Simulation summary

compound & symmetry & theory & mean atomic volume [A^3/atom] \\
\hline
Sc3AlSi2 & Immm & r2SCAN+D3(BJ)-ATM & 18.5 \\